Simulation summary

Within r2SCAN, Fe on Hf's site in monoclinic HfO2 in P21/c (net spin 4 μB at charge 0 and 5 μB at charge -1) (remark: the spin is unsure; from an extrapolated curve; such values missed their lab check) is found to have a Franck–Condon shift d_FC in charge state 0, from the geometry of charge state -1 of 0.81 eV and a Huang–Rhys factor in charge state 0, starting from the geometry of charge state -1 of 21.

An In atom (bonded to 5 O; to 6 O without the defect; 3.68 Å from the defect) at an O vacancy holding two H (charge +2; as one H on metal and a hydroxyl; the missing O was bonded to 1 In, 1 Ga and 2 Zn; nearest metals Ga at 1.8 Å, In at 2.1 Å, Zn at 2.4 Å, Zn at 2.5 Å and In at 3.5 Å) in a-InGaZnO4 (cooling rate 270 K/ps) was studied in LAK on r²SCAN geometries (remark: such values missed their lab check, which had only other elements; a learned potential made the glass; the sign means little, as η is near 1), where its ¹¹⁵In NQCC (C_Q) equals -209 MHz.

Within r2SCAN, a Ga atom (bonded to 4 O; 2.74 Å from the defect) at an O vacancy (charge +2; the missing O was bonded to 1 In, 1 Ga and 1 Zn; nearest metals Zn at 2.1 Å, Ga at 2.7 Å, In at 2.9 Å, Zn at 3.4 Å and Ga at 3.5 Å) in amorphous oxide with a metal composition of In:Ga:Zn = 1:2:1 (remark: such values missed their lab check; a learned potential made the glass; includes a lasting rearrangement of the glass) is found to have a gallium-71 quadrupolar coupling C_Q of 26.8 MHz and a quadrupolar asymmetry parameter η_Q of 0.28.

Within RPBE//rev-vdW-DF2, the formation of CH3CCH3* and an adsorbed hydrogen atom from CH3CHCH3* on silicon-terminated C49-type TiSi2(021) (Miller indices for a < c < b) (remark: not checked against measurements) is found to have a reaction energy with each species adsorbed separately of 0.73 eV.

An O atom (bonded to 1 In, 1 Ga and 2 Zn; 3.65 Å from the defect) at interstitial H (charge +1; as a hydroxyl; nearest metals Zn at 2.5 Å, Zn at 2.7 Å, Ga at 2.8 Å, In at 2.8 Å and In at 2.9 Å) in amorphous oxide with a metal composition of In:Ga:Zn = 2:2:1 was studied in HSE06 on r²SCAN geometries (remark: such values missed their lab check; a learned potential made the glass), where its C_Q(¹⁷O) equals 2.20 MHz.

Within PBE0-D3(BJ)//ωB97X-D3(BJ), the gas-phase dissociative electron attachment e⁻ + VCl3(NMe2) → VCl2(NMe2) + Cl⁻ (remark: not checked against measurements) is found to have a thermodynamic energy threshold E_thr at 0 K of -0.10 eV.

Within r²SCAN+rVV10, the reaction O-[C3H9Si]* + HfI4 → O-HfI3* + [C3H9Si]I at a full inhibitor layer of (dimethylamino)trimethylsilane (bound by SiMe3(NMe2) + H* → SiC3H9* + C2H7N; 2.8 per nm²), less one molecule per cell, on amorphous SiO2 with 4.1 OH per nm² (1.45 nm² cell) (remark: an unconfirmed saddle; one patch of a glass that a learned potential made; the slab has a lower form) is found to have a reacting Si–I bond distance at the saddle point of 3.43 Å, a reacting Hf–O bond distance at the saddle point of 2.09 Å, a reacting Si–O bond distance at the saddle point of 2.41 Å and a reacting Hf–I bond distance at the saddle point of 2.84 Å.

single K atom on free-standing monolayer 1H-WSe2 with a single W vacancy was studied in rev-vdW-DF2 on r²SCAN+rVV10 geometries (remark: not checked against measurements), where its E_a for penetration of the sheet from above, from the landing site equals 2.68 eV and its ΔE‡ for upward passage through the sheet, relative to the landing site on the lower face equals 2.68 eV.